With DFT-r2SCAN, we obtain for Hf2Pt9Sb (P4/mmm, No. 123) a density of states within about 0.4 eV of the Fermi level of 0.369 states/eV per atom. With HISS, we obtain for Cl substituting for C in Zr4SiC2 (Cmcm) (1 in 8) a density of states within about 0.4 eV of the Fermi level of 0.303 states/eV per atom. Calculations on Nb2PZr (Cmcm, No. 63) with DFT-r2SCAN yield a density of states within about 0.4 eV of the Fermi level of 0.476 states/eV per atom. Calculations on the neutral point defect v_Mg in Hf2Mg2Zr (I4/mmm, No. 139) (25 atoms per supercell) with MS-B86bl yield a density of states within about 0.4 eV of the Fermi level of 0.780 states/eV per atom. With DFT-r2SCAN, we obtain for the point defect Cl_O (site 1 of 6) in 9M-BaIrO3 (1 out of 18) a density of states within about 0.4 eV of the Fermi level of 0.403 states/eV per atom, a spin polarisation near the Fermi level of -17.48 %, a net spin moment of the cell of 2.755 μB and a largest spin moment on one atom of 0.589 μB. Calculations on the point defect Ga_Zn (next to 6 La and 3 Mg) in LaMgZn (P31m, No. 157) (1 out of 9) with DFT-PBEsol yield a density of states within about 0.4 eV of the Fermi level of 0.825 states/eV per atom. With DFT-PBEsol, we obtain for Ir16NiPt (C2/m, No. 12) a density of states within about 0.4 eV of the Fermi level of 1.028 states/eV per atom, a shear modulus (Hill average) of 214.9 GPa, a Young's modulus (Hill average) of 540.4 GPa, a highest zone-centre vibration of the computed cell of 207.4 cm⁻¹, an energy of mixing from Ir8Pt and Ir8Ni in the I4/mmm structure of 0.474 meV/atom and a Poisson's ratio (Hill average) of 0.257. With DFT-PBEsol, we obtain for the point defect Cl_C in rhombohedral CNi3 (25% Cl substitution) a density of states within about 0.4 eV of the Fermi level of 0.666 states/eV per atom. With DFT-r2SCAN, we obtain for B2MoSc (Amm2, No. 38) a density of states within about 0.4 eV of the Fermi level of 0.358 states/eV per atom. With DFT-PBEsol, we obtain for Pt substituting for Pd in L12 TiPd3 (Pm-3m) (8.33% Pt) a density of states within about 0.4 eV of the Fermi level of 0.833 states/eV per atom. Calculations on a neutral Ir vacancy (site 3 of 3) in La2Ir4Sn3Ge (P-4m2) (30-atom cell) with DFT-PBEsol yield a density of states within about 0.4 eV of the Fermi level of 0.562 states/eV per atom. Calculations on B2MnMo4Si (Fmmm, No. 69) with HSEsol (remark: not the ground state) yield a density of states within about 0.4 eV of the Fermi level of 0.392 states/eV per atom, a spin polarisation near the Fermi level of 23.19 % and a largest spin moment on one atom of 3.287 μB.